Simulation summary

| Crystal | Space group | Case | Functional | Calculated E$_{g}$ [eV] |
|---|---|---|---|---|
| GdCuSb$_{2}$ | #129 | - | DFT (PBE) | 0.00 |
| Ge₄SSeTe₂ | - | ultrathin sheet, biaxial strain ε_∥ = +3.2% | vdW-DF-cx | 0.84 |